First-principles data

[r2SCAN] Pd7Pt2Bi2 in Imm2: number of electrons in occupied 4d states per Pd atom = 9.3, palladium 4d band centre (filled states only, Fermi level at zero) = -2.66 eV, number of electrons in occupied 5d states per Pt atom = 9.0, platinum 5d band centre (filled states only, Fermi level at zero) = -2.84 eV, number of electrons in occupied 6s states per Bi atom = 1.7, bismuth 6s band centre (filled states only, Fermi level at zero) = -11.41 eV
[r2SCAN] Sc2GaAl in Pmma: number of electrons in occupied 3p states per Al atom = 2.3, aluminum 3p band centre (filled states only, Fermi level at zero) = -2.83 eV
[r2SCAN] HfZrBi in Pnma: number of electrons in occupied 5d states per Hf atom = 3.2, hafnium 5d band centre (filled states only, Fermi level at zero) = -1.58 eV, number of electrons in occupied 4d states per Zr atom = 3.2, zirconium 4d band centre (filled states only, Fermi level at zero) = -1.58 eV, number of electrons in occupied 6s states per Bi atom = 1.5, bismuth 6s band centre (filled states only, Fermi level at zero) = -11.79 eV
[r2SCAN+rVV10] La3SbS5Cl2 in Cc: number of electrons in occupied 3p states per S atom = 4.7, DOS-weighted average of E − E_VBM over occupied S 3p states = -1.79 eV, number of electrons in occupied 3p states per Cl atom = 5.5, DOS-weighted average of E − E_VBM over occupied Cl 3p states = -2.78 eV